Calculated properties

Q: What does ωB97X-V give for an intermediate in the gas-phase ligand metathesis WO(CH₃)₂F₂ + Al(CH₃)₃ → WO(CH₃)₃F + Al(CH₃)₂F (S = 0, new bonds formed and old bonds not yet broken)?
A: The W-F bond length (bond that breaks during the reaction) is 2.25 Å, the Mayer bond index of the W-F bond that the reaction cleaves is 0.27, the Al-C bond length (bond that breaks during the reaction) is 2.20 Å, the Mayer bond index of the Al-C bond that the reaction cleaves is 0.44, the distance between the W and C atoms that become bonded in the reaction is 2.34 Å and the MBO(W–C) for the bond formed during the reaction is 0.75.

Task: estimate the ωB97X-D3(BJ) result for the gas-phase ligand-exchange reaction WO(C₂H₅)F₃ + Zn(C₂H₅)₂ → WO(C₂H₅)₂F₂ + Zn(C₂H₅)F.
Answer: distance between the W and F atoms of the reacting bond in the first reactant 1.86 Å, W–F Mayer bond order in the first reactant (reacting bond) 1.00, Hirshfeld atomic charge on tungsten in reactant 1 0.90 e, bond distance d(Zn–C) (reactant 2, reacting bond) 1.96 Å, second-reactant Mayer bond order for the Zn–C bond that undergoes reaction 0.97 and Hirshfeld atomic charge q(Zn) in the second reactant 0.48 e